First-principles data

Task: estimate the r2SCAN result for a vacancy on the indium sublattice in zinc-blende InP (#216) (μ_tot(q = -1) = 2 μB, μ_tot(q = -2) = 1 μB) (remark: the same atoms are lower as another defect; the spin is unsure; the carrier changes its orbital on the way; from an extrapolated curve; such barriers missed their lab check, and real ones can be far lower).
Answer: electron capture barrier from Marcus theory (initial charge state -1) 0.26 eV, classical hole capture barrier at charge -2 from the configuration coordinate diagram 0.30 eV and Marcus barrier for hole capture in charge state -2 0.15 eV

Q: What does DD-r2SCAN give for magnesium replacing silicon in β-Si3N4 (μ_tot(q = -1) = 1 μB, μ_tot(q = -2) = 0 μB) (remark: such barriers missed their lab check, and real ones can be far lower)?
A: The Marcus barrier for hole capture in charge state -2 is 0.29 eV.

Q: What does r2SCAN give for Mo on Hf's site in monoclinic HfO2 (P21/c) (net spin 2 μB at charge 0 and 3 μB at charge -1) (remark: the host also self-traps holes; such barriers missed their lab check, and real ones can be far lower)?
A: The Marcus barrier for hole capture in charge state -1 is 0.82 eV.

Task: estimate the r2SCAN result for sulfur replacing oxygen in monoclinic ZrO2 (3-fold Zr-coordinated O site, mean distance 2.09 Å, total magnetic moment 0 μB for q = +2 and 1 μB for q = +1) (remark: it has rearranged away from the named sites; one charge is never the lowest (negative U); the carrier changes its orbital on the way; such barriers missed their lab check, and real ones can be far lower).
Answer: electron capture barrier from Marcus theory (initial charge state +2) 0.02 eV